Calculated properties

- N2 O1 Ta1 Y1 (1 1 0) surface (space group Pmc2_1, #26), 9.0-Å-thick slab: SevenNet-0 (machine-learned potential) surface energy γ 1.52 J m-2
- ordered Sr0.5Ca2.5Mg2 (space group P4/mmm, #123), Zr_Ca (site 2 of 3), 1 of 20 replaced: DFT (r2SCAN) substitutional energy 1.48 eV
- Heusler FeCo2Ga, Ta_Ga, 1 of 8 replaced: DFT (r2SCAN) DOS near EF (about ±0.4 eV) 0.355 states/eV per atom, spin polarization P close to the Fermi level 2.86 %, total spin moment per cell 42.08 μ_B, maximum local spin moment 3.033 μ_B
- Nb2CN (space group P3m1): PET-OMAD-S (machine-learned potential) atomic volume 11.0 Å³/atom
- Ba3 Hg10 In1 (space group C2/m, #12), Sn_Hg (10-fold site), 1 of 20 replaced: PET-OMAD-S (machine-learned potential) substitutional energy -0.06 eV
- La2 O6 Ti1 Zn1 (0 1 0) surface (space group P2_1/c, #14), 8.4-Å-thick slab: DFT-PBEsol surface energy γ 1.06 J m-2
- B1 Ge3 Nb5 (space group P6_3/mcm, #193), Sb_Ge, with 8.33% antimony: rev-vdW-DF2 DOS near EF (about ±0.4 eV) 0.517 states/eV per atom
- Ge2 Ni1 Y1 (space group Cmcm, #63): optPBE-vdW calculated energy gap 0.00 eV
- Cl6 In1 K2 Ti1 (space group R-3, #148): MACE-MPA-0 (machine-learned potential) Voigt–Reuss–Hill shear modulus 5.66 GPa, VRH Young's modulus 15.38 GPa, C11 32.58 GPa, C12 18.10 GPa, C13 12.17 GPa, C33 20.55 GPa
- BaNiSi (space group Cmce), (001) surface, 3.8 Å film: DFT (r2SCAN) valence band maximum below the vacuum level 4.34 eV
- ordered Hf0.5Zr0.5C (space group P-3m1, #164), Zr_i^{×}, calculated in a cell of 36 atoms: optB88-vdW DOS near EF (about ±0.4 eV) 0.217 states/eV per atom
- Zr5Mo (space group P4/mmm): r2SCAN+SOC DOS near EF (about ±0.2 eV) 1.498 states/eV per atom